First-principles data

CdHg3SeS2Te (Cm) | PET-MAD-S 1.6 (machine-learned potential) | S-wave velocity of the polycrystalline material: 1.330 km s⁻¹ | θD from elastic constants: 145.3 K
ScAgSiSn (Pmmm) | HSE06 | S-wave velocity of the polycrystalline material: 2.138 km s⁻¹ | θD from elastic constants: 267.1 K
Sr2Pd2Mn2SiGe3 (C2) | PET-OMat-S (machine-learned potential) | S-wave velocity of the polycrystalline material: 2.711 km s⁻¹ | θD from elastic constants: 337.8 K
TaWAs2 (Imm2) | r²SCAN | S-wave velocity of the polycrystalline material: 2.924 km s⁻¹ | θD from elastic constants: 378.6 K
Cu2CdSiSe2Te2 (C2) | PBEsol | S-wave velocity of the polycrystalline material: 2.045 km s⁻¹ | θD from elastic constants: 235.1 K
B3PAsSb (P3m1) | PBEsol | S-wave velocity of the polycrystalline material: 4.788 km s⁻¹ | θD from elastic constants: 646.2 K
K2ThSnSe2S2 (P2/m) | PBEsol | S-wave velocity of the polycrystalline material: 2.132 km s⁻¹ | θD from elastic constants: 229.7 K
LiCuInAlSe4 (I-4) | PBEsol | S-wave velocity of the polycrystalline material: 2.044 km s⁻¹ | θD from elastic constants: 238.9 K
TiCuZnIn (Pmmm) | PBEsol | S-wave velocity of the polycrystalline material: 2.580 km s⁻¹ | θD from elastic constants: 343.8 K
Sr2Zn3HgAl4 (Amm2) | PET-OMAD-S (machine-learned potential) | S-wave velocity of the polycrystalline material: 2.461 km s⁻¹ | θD from elastic constants: 296.9 K
Hf3Co6Al2In (Immm) | MACE-MPA-0 (machine-learned potential) | S-wave velocity of the polycrystalline material: 2.903 km s⁻¹ | θD from elastic constants: 399.5 K
Ta2Nb2As5P3 (P1) | SevenNet-0 (machine-learned potential) | S-wave velocity of the polycrystalline material: 2.289 km s⁻¹ | θD from elastic constants: 294.3 K
Cd2PbS2Te (Imm2) | HISS | S-wave velocity of the polycrystalline material: 1.295 km s⁻¹ | θD from elastic constants: 139.9 K
Ti2CoIr2CuGa2 (P-4m2) | PBEsol | S-wave velocity of the polycrystalline material: 2.276 km s⁻¹ | θD from elastic constants: 320.8 K
LaYSbSe (P2/m) | PET-OMat-S (machine-learned potential) | S-wave velocity of the polycrystalline material: 2.277 km s⁻¹ | θD from elastic constants: 244.7 K
YScV2O8 (I-4) | PBEsol | S-wave velocity of the polycrystalline material: 3.475 km s⁻¹ | θD from elastic constants: 523.2 K
Ca4La2AlInO2 (I4/mmm) | HSE06 | S-wave velocity of the polycrystalline material: 3.281 km s⁻¹ | θD from elastic constants: 373.7 K
BaIn2O4 (I41/amd) | HISS+SOC | S-wave velocity of the polycrystalline material: 2.159 km s⁻¹ | θD from elastic constants: 290.4 K
Cs2Mg2SnTe4 (C2/m) | PBEsol | S-wave velocity of the polycrystalline material: 1.601 km s⁻¹ | θD from elastic constants: 159.2 K
Cs2Rb2AuI2Br (Cmmm) | PET-MAD-S 1.6+D3(BJ) (machine-learned potential) | S-wave velocity of the polycrystalline material: 1.181 km s⁻¹ | θD from elastic constants: 107.3 K
NbAu (Cmme) | PBEsol | S-wave velocity of the polycrystalline material: 1.604 km s⁻¹ | θD from elastic constants: 209.9 K
GaAl2P2As (I-4m2) | PBEsol | S-wave velocity of the polycrystalline material: 3.652 km s⁻¹ | θD from elastic constants: 437.4 K
CaMg2Se3 (Immm) | PBEsol | S-wave velocity of the polycrystalline material: 3.030 km s⁻¹ | θD from elastic constants: 357.0 K
Mo2RhNi (Pmmm) | LDA | S-wave velocity of the polycrystalline material: 3.503 km s⁻¹ | θD from elastic constants: 492.5 K